DFT results

Calculations on an N vacancy complexed with F near the interface of coherently strained Al0.25Ga0.75N on GaN(0001) (1.6 Å into the Al0.25Ga0.75N from interface 2, the N face, (000-1), of GaN against Al0.25Ga0.75N) with DFT-HSE06 (remark: one site in one model; this method missed its lab check) yield a Fermi-contact term A_iso for Ga-69, atom of highest spin density, q = +1 of 1215.9 MHz.